Computed values

## reaction Ti(N(CH3)2)3Cp(g) + Si2H6(g) → TiSi2(s) + CpH(g) + 3 CH3NCH2(g) + 4 H2(g)
ωB97M-V with measured sublimation enthalpies and rev-vdW-DF2's formation energy of the solid results
remark: this method missed its lab check
reaction enthalpy ΔH at T = 298 K: 2.63 eV

## single Mg adatom on bare CoSi2(111), ending in a Si-Co-Si trilayer
transition-state theory on RPBE with r2SCAN+rVV10's prefactor results
remark: the same calculation in r2SCAN+rVV10 missed its lab check on barriers
hopping rate per path in the easiest direction at 25 °C: 3.2 s⁻¹
hopping rate per path in the easiest direction at 100 °C: 980 s⁻¹
hopping rate per path in the easiest direction at 250 °C: 670000 s⁻¹
hopping rate per path in the easiest direction at 400 °C: 2.5e+07 s⁻¹

## the third transition state in the aqueous cleavage of the Si-H bond of SiH(CH3)2-H (a cluster model of hydrogen-rich SiC or SiCO) by OH⁻, 3 further explicit waters, etchant at 1 mol/L, associative path; at this point: H transfer
ωB97M-V/SMD//B3LYP-D4 results
IAO partial charge of the central Si: 1.40 e
IAO-derived partial atomic charge on the H being displaced: -0.51 e

## amorphous SiO2 surface model (OH coverage = 4.1 nm⁻²), band of the C-C stretch of CH3 bonded to C (the lower in wavenumber of 2 such; 2 modes per cell) at the reacting site after the step O-H* + SiMe3(NEt2) → O-SiMe2(NEt2)* + CH4, 1.5 nm² surface cell
DFT-PBEsol results
remark: such values missed their lab check in r2SCAN+rVV10; one small patch, and a learned potential made the glass; the product may have lower forms
harmonic band position averaged over modes with intensities as weights: 876 cm⁻¹

## H-passivated Ge(100)-2×1 surface made up of H–Ge–Ge–H dimers, band of the N-C stretch of CH3 bonded to N (mixed with the C-C stretch of CH3 bonded to C; rock of CH3 bonded to C; one mode per cell) at the reacting site after the step Ge-H* + Hf(NEtMe)4 → Ge-NEtMe* + HfH(NEtMe)3, 1.3 nm² surface cell
rev-vdW-DF2 results
remark: the product may have lower forms
d_avg of the bonds involved in the stretching mode: 1.460 Å

## *AlH(CH3)Cl → *Al(CH3)Cl + *H on NiAl(100) (Al-terminated)
rev-vdW-DF2 results
length of the breaking Al-H bond in the transition state: 2.99 Å
ν_imag of the transition state (magnitude, slab frozen): 65 cm⁻¹
total net Bader charge of the adsorbed species in the TS geometry: -1.39 e
zero-point vibrational energy correction to the forward reaction barrier: -0.05 eV

## freestanding (001)-oriented Hf0.5Zr0.5O2 thin film 6 cation layers thick, cut from the ferroelectric orthorhombic Pca2_1 phase, polar axis ∥ c, Hf–Zr alternating planes, 1×2 cell, 2(OH⁻ on +P face + H⁺ on −P face), 2 In on Hf and 1 V_O per 53 Å² cell, dopants away from both surfaces in the middle layers
one-shot HSE06 on r2SCAN+rVV10 orbitals and geometries results
remark: not checked against measurements; sensitive to the arrangement of H; the k-mesh can miss a band edge
ionization potential of the positively poled surface: 7.55 eV
ionisation potential at the negatively polarised face: 7.85 eV
electron affinity E_vac − E_C on the side with positive bound polarization charge: 2.24 eV
EA (negative polar face): 2.54 eV
theoretical band gap (counting any surface states): 5.31 eV

## bare Si(100)-p(2×2) with buckled dimers, reaction ZrCp(NMe2)3 → Zr(C5H5)(NMe2)2* + NMe2* (dissociative adsorption), cell area 1.18 nm²
rev-vdW-DF2//r2SCAN+rVV10 results
remark: r2SCAN+rVV10 missed its lab check on barriers; crowded by its periodic images
E_a (from the adsorbed state): 0.46 eV
E_TS relative to the separated reactants: -2.85 eV
energy barrier in the reverse direction: 0.78 eV